Calculated properties

With HISS, we obtain for Cl_i in low-density a-InGaZnO4 (ρ = 5.53 g/cm³) (for EF at the CB minimum and ½Cl2 as the reservoir, at the position where Cl settles at charge -1 as chloride, with bond distances of 2.45 Å to Ga and of 2.65 and 2.98 Å to In) (remark: a learned potential made the glass; not checked against measurements; one site in one model) an E_f (q = -1) of -1.67 eV.

With PBEsol ΔSCF on r2SCAN+rVV10 geometries, we obtain for a C atom (in C2F3O2; bonded to 3 F and C) of the adsorbed product of the step OH* + CF3COOH → O2CCF3* + H2O on non-crystalline SiO2 carrying 4.1 OH per nm² of surface (at a coverage of 0.69/nm²) (remark: not checked against measurements; one small patch, and a learned potential made the glass; the surface is metastable, as it has a lower form; the product may have lower forms) a ΔEB(C 1s) relative to C coordinated by 3 F and one C in CF3COOH gas of -0.70 eV.

Calculations on a Si substitutional on Hf (Si_Hf) in ferroelectric orthorhombic hafnium oxide (+1 charge state, S = 1/2, symmetry close to C1) with r2SCAN on HSE06 geometries (remark: the electron may be partly the host's own) yield a total hafnium spin population of -0.01 electrons, a total oxygen spin population of 1.03 electrons and a total silicon spin population of -0.01 electrons.

Calculations on the (11-26) face of ruthenium in P6_3/mmc (unreconstructed (0001) vicinal) with DFT (PBEsol) (remark: not checked against measurements) yield a workfunction of 4.50 eV. In the lab, Ru (hcp, P63/mmc) shows a work function of 4.52 eV (photoelectric).

With HSE06 on r2SCAN geometries, we obtain for interstitial lanthanum atom at a pure-edge Lomer dislocation in silicon in Fd-3m (Burgers vector 1/2⟨110⟩, line along ⟨110⟩, glide plane (001), core structure: 5/7 ring, one defect per 15.4 Å of line) (remark: the same calculation in r2SCAN missed its lab check; the clean core has a lower form, which was corrected for; the crystal between the cell's cores is strongly sheared) a defect–dislocation binding energy at EF = EV + 0.23 eV, positive for attraction of 3.99 eV and a defect–dislocation binding energy at EF = EV + 0.93 eV, positive for attraction of 4.03 eV.